First-principles data

* LaCeCu2Si2 (space group P-6m2, No. 187): r2SCAN net magnetic moment μ 0.17 μB/atom